Simulation summary

pre-reaction complex of the gas-phase protolysis MoF5 + (CH3)3CNH2 → Mo((CH3)3CNH)F4 + HF, S = 1/2; ωB97X-D3(BJ); ΔS with respect to the free reactants at 298 K and 1 bar -188.5 J/(mol K); Hirshfeld charge of the first reactant fragment -0.27 e; total spin population on the atoms of the first reactant 0.98
pristine (111) facet of Ir, ordered monolayer of the thiol C11H25NS (R-SH → RS* + ½ H2, R = 11-aminoundecyl), coverage 5.24 molecules nm⁻², 1 per surface cell; BEEF-vdW on rev-vdW-DF2 geometries (remark: this kind of calculation missed its lab check; such changes were mostly too negative); WF shift vs. uncoated substrate -2.47 eV
F-decorated Si dangling-bond defect (two Si-Si back bonds, one Si-O back bond) close to the Si(001)-HfSiO4 interface, interface 1 (HfSiO4 on the upper Si(001) face), 0.7 Å into the Si; DFT-HSE06 (remark: one site in one model; the site was built around H, so may be tight; a lower structure may be missing; not checked against measurements); binding energy of F relative to a free F atom (positive if bound), charge state 0 before and after binding 6.03 eV; binding energy E_b with respect to a free F atom (E_F at the Si VBM, E_b > 0 if bound) 5.66 eV; dissociation energy to release a free F atom with the Fermi level at midgap of Si (positive if bound) 6.03 eV; F binding energy with respect to the isolated atom, Fermi energy at the conduction-band edge of Si (positive if binding is favourable) 5.96 eV
pristine Rh(111) slab, band of the Mo-Cl stretch of Cl bonded to Mo (one mode per cell) at the reacting site after the step MoO2Cl2 → MoO2Cl* + Cl*, 1.0 nm² surface cell; rev-vdW-DF2 (remark: such values missed their lab check in r2SCAN+rVV10; the product may have lower forms); harmonic vibrational wavenumber ν̃ 403 1/cm
MFM capacitor at V = 0 (film: Pca21 ZrO2 (001), both electrodes: W (110)), 8 cation planes thick, bcc W strained to fit the film, abrupt single-domain model, polarization counted from cubic fluorite, with 1/2 O added for each outermost cation at its top interface, polarized away from the top interface; TASK on r2SCAN+rVV10 geometries (remark: not checked against measurements); internal electric field along the film normal (positive along the polarization) 2.4 MV/cm
aminated m-HfO2(001) (3.8 μ-NH2 nm⁻², 3.8 μ-OH nm⁻²), surface Hf atom (bonded to 5 O and N, and to N of the adsorbate; 1.2 Å below the adsorbate-free surface's top heavy atom) beside intact adsorbed NH3, coverage 0.95 × 10¹⁴ cm⁻²; r2SCAN ΔSCF on r2SCAN+rVV10 geometries (remark: its lab check passed, but had no case like this; the surface is metastable, as it has a lower form; its calibration, in a metal, may not carry over; less sure for a transition metal in a compound); BE(Hf 4f7/2) relative to E_vac of the surface prior to adsorption (single-line experimental calibration) 20.62 eV
A-La2O3, complex formed by a lanthanum monovacancy and hafnium replacing lanthanum, charge -3, spin 1/2, about C1 symmetry, nucleus: La with 7 O at 2.32 to 2.76 Å, 6.77 Å from the atom with the most spin; DFT-HSE06 (remark: not fully relaxed; probably depends on the cell's size; the isotropic part lacks core polarization); isotropic hyperfine constant a_iso of ¹³⁹La 21.8 MHz; anisotropic ¹³⁹La hyperfine coupling constant b (A∥ = a + 2b) -0.37 MHz
Ge(100)-(2×1), with one F on each dimer atom, etch step F2(g) → F (on a further Ge and a further Ge) + F (on the site's own Ge), with the surface's Ge-Ge parted (the first reaction of F2 near the Ge-Ge back bond of (*Ge)GeF3; once the site has reacted with 2 F2), 1.28 nm² cell; HSE06-D3(BJ)//r2SCAN+rVV10 (remark: its k-points omit Γ, so the gap may be too wide); calculated pre-reaction bandgap of the thin slab with surface states 1.82 eV; vacuum-referenced highest occupied eigenvalue of the slab prior to the step -7.82 eV; lowest unoccupied orbital energy of the initial slab on the absolute vacuum scale -5.99 eV; calculated E_gap (thin slab, incl. surface states, products adsorbed) 1.86 eV
bare, unpassivated (-111) surface of the monoclinic polymorph of ZrO2, intact adsorbed BCl3, coverage 0.75 × 10¹⁴ cm⁻²; r2SCAN on r2SCAN+rVV10 geometries; E_vac(with adsorbate) − E_vac(without adsorbate) 0.71 eV
amorphous Ga-Zn oxide (Ga:Zn = 2:1), Zn atom (bonded to 4 O; 2.46 Å from the defect) at an O vacancy holding two H (charge +2; as one H on metal and a hydroxyl; the missing O was bonded to 2 Ga and 2 Zn; nearest metals Ga at 1.7 Å, Ga at 2.3 Å, Zn at 2.4 Å, Zn at 2.5 Å and Ga at 3.5 Å); DFT-r2SCAN (remark: such values missed their lab check; a learned potential made the glass); ⁶⁷Zn quadrupole coupling constant (C_Q) 47.9 MHz; quadrupolar asymmetry parameter η_Q 0.48
(101) face of alpha-cristobalite SiO2 carrying 4.9 hydroxyls per square nanometre as single silanols, surface O atom (bonded to H and Si, and to Hf of the adsorbate; level with the adsorbate-free surface's top heavy atom) beside the adsorbed product of the step O-Hf(NEtMe)3* + H2S → O-Hf(NEtMe)2(SH)* + HNEtMe (earlier: Hf(NEtMe)4 binds at O-H and loses NEtMe as HNEtMe), coverage 0.61 × 10¹⁴ cm⁻²; r2SCAN+rVV10 (remark: the product may have lower forms); bond length d(O-H) 0.97 angstrom; bond length d(O-Si) 1.65 angstrom; bond length between surface O and adsorbate Hf 2.49 angstrom
β-Ga2O3 (space group C2/m), Ce on Ga's site, octahedral Ga site, charge +1; DFT-PBEsol; Ce self-force constant along the softest principal axis 15.4 eV/Å²; Ce self-force constant in the principal direction of intermediate stiffness 21.7 eV/Å²; largest eigenvalue of the on-site force-constant matrix of Ce 26.2 eV/Å²